First-principles data

## an isolated pair of neutral Ne and Tc atoms, lowest electronic state found, the interaction energy over the bare nuclei's repulsion
scalar-relativistic r2SCAN results
remark: not checked against measurements; r2SCAN's free Tc atom has a configuration that isn't the lowest in CCSD(T)
φ(r = 2.4 Å): 0.000109
φ(r = 2.6 Å): 5.87e-05
φ(r = 2.8 Å): 3.05e-05

## an isolated pair of neutral C and Se atoms, lowest electronic state found, the interaction energy over the bare nuclei's repulsion
scalar-relativistic r2SCAN results
remark: not checked against measurements
φ(r = 0.125 Å): 0.412
φ(r = 0.15 Å): 0.356
φ(r = 0.2 Å): 0.271
φ(r = 0.25 Å): 0.214
φ(r = 0.3 Å): 0.176
φ(r = 0.35 Å): 0.143

## isolated neutral Li–Cl atom pair, lowest-lying state found, rV(r)/(Z_1Z_2) in atomic units
scalar-relativistic r2SCAN results
remark: not checked against measurements
φ(r = 0.25 Å): 0.292
φ(r = 0.3 Å): 0.244
φ(r = 0.35 Å): 0.203
φ(r = 0.4 Å): 0.167
φ(r = 0.45 Å): 0.137
φ(r = 0.5 Å): 0.114

## isolated neutral Ag–Cd atom pair, lowest-lying state found, rV(r)/(Z_1Z_2) in atomic units
scalar-relativistic r2SCAN results
remark: not checked against measurements
φ(r = 2.4 Å): -2.8e-05
φ(r = 2.6 Å): -4.73e-05

## isolated neutral Fe–Cd atom pair, lowest-lying state found, rV(r)/(Z_1Z_2) in atomic units
scalar-relativistic r2SCAN results
remark: not checked against measurements
φ(r = 0.3 Å): 0.133
φ(r = 0.35 Å): 0.105
φ(r = 0.4 Å): 0.0833
φ(r = 0.45 Å): 0.0674
φ(r = 0.5 Å): 0.0551
φ(r = 0.6 Å): 0.0351

## isolated neutral Rh–Pt atom pair, lowest-lying state found, rV(r)/(Z_1Z_2) in atomic units
scalar-relativistic r2SCAN results
remark: not checked against measurements
φ(r = 0.4 Å): 0.0625
φ(r = 0.45 Å): 0.0487
φ(r = 0.5 Å): 0.0385
φ(r = 0.6 Å): 0.0252
φ(r = 0.7 Å): 0.0169
φ(r = 0.8 Å): 0.0112

## isolated neutral Ar–La atom pair, lowest-lying state found, rV(r)/(Z_1Z_2) in atomic units
scalar-relativistic r2SCAN results
remark: not checked against measurements; r2SCAN's free La atom has a configuration that isn't the lowest in CCSD(T)
φ(r = 1 Å): 0.0121
φ(r = 1.1 Å): 0.00911
φ(r = 1.2 Å): 0.00685
φ(r = 1.3 Å): 0.00518
φ(r = 1.4 Å): 0.00393
φ(r = 1.5 Å): 0.00300

## an isolated pair of neutral Y and Re atoms, lowest electronic state found, the interaction energy over the bare nuclei's repulsion
scalar-relativistic r2SCAN results
remark: not checked against measurements
φ(r = 0.35 Å): 0.0820
φ(r = 0.4 Å): 0.0644
φ(r = 0.45 Å): 0.0509
φ(r = 0.5 Å): 0.0400
φ(r = 0.6 Å): 0.0253
φ(r = 0.7 Å): 0.0168

## isolated neutral H–Sc atom pair, lowest-lying state found, rV(r)/(Z_1Z_2) in atomic units
scalar-relativistic r2SCAN results
remark: not checked against measurements
φ(r = 1.2 Å): 0.00300
φ(r = 1.3 Å): -0.00205
φ(r = 1.4 Å): -0.00616

## isolated neutral Na–Ar atom pair, lowest-lying state found, rV(r)/(Z_1Z_2) in atomic units
scalar-relativistic r2SCAN results
remark: not checked against measurements
φ(r = 1.5 Å): 0.00545
φ(r = 1.6 Å): 0.00398
φ(r = 1.8 Å): 0.00208
φ(r = 2 Å): 0.00109
φ(r = 2.2 Å): 0.000590
φ(r = 2.4 Å): 0.000338

## an isolated pair of neutral Ar and Co atoms, lowest electronic state found, the interaction energy over the bare nuclei's repulsion
scalar-relativistic r2SCAN results
remark: not checked against measurements
φ(r = 0.2 Å): 0.263
φ(r = 0.25 Å): 0.206
φ(r = 0.3 Å): 0.160
φ(r = 0.35 Å): 0.125
φ(r = 0.4 Å): 0.0995
φ(r = 0.45 Å): 0.0807

## isolated neutral B–Ar atom pair, lowest-lying state found, rV(r)/(Z_1Z_2) in atomic units
scalar-relativistic r2SCAN results
remark: not checked against measurements
φ(r = 0.3 Å): 0.223
φ(r = 0.35 Å): 0.181
φ(r = 0.4 Å): 0.149
φ(r = 0.45 Å): 0.124
φ(r = 0.5 Å): 0.106
φ(r = 0.6 Å): 0.0800

## isolated neutral Tc–Hf atom pair, lowest-lying state found, rV(r)/(Z_1Z_2) in atomic units
scalar-relativistic r2SCAN results
remark: not checked against measurements
φ(r = 0.35 Å): 0.0812
φ(r = 0.4 Å): 0.0635
φ(r = 0.45 Å): 0.0499
φ(r = 0.5 Å): 0.0389
φ(r = 0.6 Å): 0.0245
φ(r = 0.7 Å): 0.0162

## isolated neutral B–Ti atom pair, lowest-lying state found, rV(r)/(Z_1Z_2) in atomic units
scalar-relativistic r2SCAN results
remark: not checked against measurements
φ(r = 0.35 Å): 0.160
φ(r = 0.4 Å): 0.131
φ(r = 0.45 Å): 0.109
φ(r = 0.5 Å): 0.0924

## isolated neutral Sn–Re atom pair, lowest-lying state found, rV(r)/(Z_1Z_2) in atomic units
scalar-relativistic r2SCAN results
remark: not checked against measurements; lacks spin-orbit coupling, which matters here
φ(r = 1.8 Å): 0.000256
φ(r = 2 Å): 3.63e-05
φ(r = 2.2 Å): -7.18e-05
φ(r = 2.4 Å): -0.000117

## an isolated pair of neutral N and Ga atoms, lowest electronic state found, the interaction energy over the bare nuclei's repulsion
scalar-relativistic r2SCAN results
remark: not checked against measurements
φ(r = 0.9 Å): 0.0141
φ(r = 1 Å): 0.00929
φ(r = 1.1 Å): 0.00579
φ(r = 1.2 Å): 0.00331
φ(r = 1.3 Å): 0.00162
φ(r = 1.4 Å): 0.000530